First-principles data

With rev-vdW-DF2, we obtain for the band of the antisymmetric C-H stretch of CH2 bonded to N and Ru (one mode per cell) at the reacting site after the step NMe2* → MeN=CH2* + H* (earlier: NMe2 is adsorbed alone) on bare Ru(0001) (1.0 nm² cell) (remark: the product may have lower forms) an avg. bond length (stretching bonds) of 1.109 angstrom. Calculations on the band of the Mo-O stretch of O bonded to Mo and Si (mixed with the Si-O stretch of O bonded to Mo and Si; one mode per cell) at the reacting site before the step O-H* + O-MoO2Cl* → (O)2MoO2* + HCl (earlier: MoO2Cl2 binds at O-H and loses Cl as HCl) on fully passivated Si(100)-2×1 with one OH on each dimer atom along one side of the row and one H on each along the other (1.2 nm² cell) with PBEsol (remark: another conformer than in r2SCAN+rVV10) yield an avg. bond length (stretching bonds) of 1.830 angstrom. With r2SCAN+rVV10, we obtain for the band of the O-H stretch of weakly hydrogen-bonded OH bonded to Si (the higher in wavenumber of 2 such; 3 modes per cell) at the reacting site before the step O-H* + MoOCl4 → O-MoOCl3* + HCl on α-cristobalite SiO₂(101) surface with 4.9 single silanol groups per nm² (1.6 nm² cell) an avg. bond length (stretching bonds) of 0.964 angstrom, a bond-parallel Cartesian force constant k∥ between the two bonded atoms of 48.9 eV/Å² and a H···O hydrogen bond distance of 2.55 angstrom. With r2SCAN+rVV10, we obtain for the band of the Hf-O stretch of OH bonded to Hf and Zr (one mode per cell) at the reacting site after the step O-H* + ZrCl4 → O-ZrCl3* + HCl on hydroxylated monoclinic HfO₂(1̄11) with terminal and bridging OH densities of 2.3 and 2.3 nm⁻² respectively (1.3 nm² cell) (remark: the product may have lower forms) an avg. bond length (stretching bonds) of 2.144 angstrom and a bond-parallel Cartesian force constant k∥ between the two bonded atoms of 6.5 eV/Å². Calculations on the band of the O-H stretch of hydrogen-bonded OH bonded to two Zr (the lower in wavenumber of 2 such; one mode per cell) at the reacting site after the step O-H* + SiMe3(NMe2) → O-SiMe3* + HNMe2 on hydroxylated monoclinic ZrO2(001), with 7.5 bridging OH per nm² (1.1 nm² cell) with PBEsol (remark: the product may have lower forms) yield an avg. bond length (stretching bonds) of 1.007 angstrom. Calculations on the band of the Si-O stretch of O bonded to Ga and Si (mixed with the Ga-O stretch of O bonded to Ga and Si; one mode per cell) at the reacting site after the step O-H* + SiH3(NiPr2) → O-SiH3* + HNiPr2 on InGaZnO₄ (amorphous, surface OH: 6.9 nm⁻²) (1.2 nm² cell) with rev-vdW-DF2 (remark: one small patch, and a learned potential made the glass; the product may have lower forms) yield an avg. bond length (stretching bonds) of 1.639 angstrom. With PBEsol, we obtain for the band of the antisymmetric C-H stretch of CH3 bonded to N (the highest in wavenumber of 3 such; 5 modes per cell) at the reacting site after the step N-H* + Hf(NMe2)4 → N-Hf(NMe2)3* + HNMe2 on β-Si₃N₄(101̄0) functionalized with NH₂ at 4.5/nm² and NH at 4.5/nm² (1.3 nm² cell) (remark: the product may have lower forms) an avg. bond length (stretching bonds) of 1.106 angstrom. Calculations on the band of the Mo-O stretch of O bonded to Al and Mo (one mode per cell) at the reacting site after the step O-MoF5* + H2O → O-MoF4(OH)* + HF (earlier: MoF6 binds at O-H and loses F as HF) on hydroxyl-terminated α-Al₂O₃(0001) (15.3 μ-OH/nm²) (1.4 nm² cell) with r2SCAN+rVV10 (remark: the product may have lower forms) yield an avg. bond length (stretching bonds) of 1.752 angstrom, a bond-parallel Cartesian force constant k∥ between the two bonded atoms of 33.7 eV/Å² and a weight of the assigned motion in the band of 77 %.